## amorphous ternary oxide containing indium and zinc in a mole ratio of 2 to 1, Zn atom (bonded to 4 O; 3.61 Å from the defect) at interstitial H (charge -1; as H on metal; nearest metals Zn at 1.8 Å, In at 1.9 Å, Zn at 2.3 Å, Zn at 2.9 Å and In at 3.5 Å)
DFT-r2SCAN results
remark: such values missed their lab check; a learned potential made the glass; usually not the lowest form at this charge; the sign means little, as η is near 1
⁶⁷Zn C_Q: -20.4 MHz
asymmetry ηQ of the quadrupole coupling tensor: 0.99